r2SCAN molecular dynamics predicts that the recoil ejection of InF from the surface of fluorinated bixbyite In2O3(111), with 10.1 F per nm² (collective outward surface-normal recoil of 11.77 eV on InF with its co-shared ligands, 2 In-O, 3 In-F and 1 F-In substrate bonds, In 1.32 Å below the highest atom, 1.78 nm² cell, 0 K, one trajectory, ejecta = kicked atoms and ligands that came along, less those that separated) has an E⊥ of the departing fragment at 120.39 fs of 2.05 eV, an E⊥ of the departing fragment at 155.01 fs of 1.55 eV and an E⊥ of the departing fragment at 189.98 fs of 1.28 eV.